Calculations on Ca(Hf)–Sc(Hf) in monoclinic hafnia with r2SCAN (remark: the host may rearrange around Ca_Hf–Sc_Hf(-1)) yield a metastable transition level above valence band (-1/-2) of 0.94 eV.